1. KNaSmTaO5 in P4/nmm, self-localized hole: DFT-r2SCAN trapping energy 0.81 eV, level above valence band 2.63 eV, distortion energy 1.82 eV
2. lanthanum vanadate in P21/c, small electron polaron: DFT-r2SCAN trapping energy 0.87 eV, level below conduction band 1.86 eV, distortion energy 0.99 eV, hopping barrier 0.35 eV
3. Li2(OH)I in Pnma, small electron polaron: DFT-r2SCAN (remark: no self-trapped carrier was found) trapping energy 0.00 eV
4. barium hexafluorotitanate in R-3m, small electron polaron: DFT-r2SCAN trapping energy 1.36 eV, level below conduction band 2.82 eV, distortion energy 1.46 eV, hopping barrier 0.46 eV
5. Ag2MgSiTe4 in I-42m, small electron polaron: r2SCAN+rVV10 (remark: no self-trapped carrier was found) trapping energy 0.00 eV
6. RbSmO2 in R-3m, self-localized hole: DFT-r2SCAN trapping energy 0.49 eV, level above valence band 1.36 eV, distortion energy 0.87 eV
7. Rb3Tl2I5 in C2/m, self-trapped hole: r2SCAN+rVV10 trapping energy 0.43 eV, level above valence band 1.10 eV, distortion energy 0.67 eV, hopping barrier 0.17 eV
8. InAlN2 in Pna21, self-localized hole: DFT-r2SCAN (remark: no self-trapped carrier was found) trapping energy 0.00 eV
9. Li4UO5 in I4/m, small electron polaron: DFT-r2SCAN trapping energy 0.80 eV, level below conduction band 1.62 eV, distortion energy 0.82 eV, hopping barrier 0.28 eV
10. alpha-magnesium bismuthide in P-3m1, small electron polaron: r2SCAN+rVV10 (remark: no self-trapped carrier was found) trapping energy 0.00 eV
11. scheelite-type yttrium orthovanadate, small electron polaron: DFT-r2SCAN trapping energy 0.64 eV, level below conduction band 1.49 eV, distortion energy 0.85 eV, hopping barrier 0.25 eV
12. HfSnO4 in Cmmm, self-localized hole: DFT-r2SCAN trapping energy 0.29 eV, level above valence band 1.39 eV, distortion energy 1.10 eV, hopping barrier 0.26 eV